DFT results

Within r2SCAN+rVV10 shifted to the HSE06 gap, trigonal Se2Sr3Te (P-3m1) is found to have a long-wavelength refractive index of 2.24, an ion-clamped dielectric constant of 5.00, a real refractive index (589 nm) of 2.37, an optical anisotropy Δn in the long-wavelength limit of 0.003, a birefringence at 589 nm of 0.000 and a photon energy at which the direct absorption coefficient reaches 1 μm⁻¹ of 3.18 eV.
hexagonal La2NiSb2 (P6_3/mmc) was studied in r2SCAN+rVV10, where its bulk elastic modulus equals 75 GPa.
Within r2SCAN+rVV10, tetragonal AsKLi2Se4 (I-42m) is found to have an occupation n_3p per K atom of 6.0, a K 3p-band center vs. VBM (occupied states) of -12.78 eV, an occupation n_4s per As atom of 1.5, an As 4s-band center vs. VBM (occupied states) of -12.23 eV, an occupation n_4p per As atom of 2.9 and an occupation n_4p per Se atom of 4.8.
Within DFT-r2SCAN, tetragonal CMgScZr2 (P4/mmm) is found to have an elastic shear modulus of 85.7 GPa, an E-modulus of 205 GPa, a transverse contraction ratio of 0.19, a ρ_calc of 4.51 g/cm^3, a modulus of hydrostatic compression of 111 GPa and a universal anisotropy index (5G_V/GR + KV/KR − 6) of 0.07.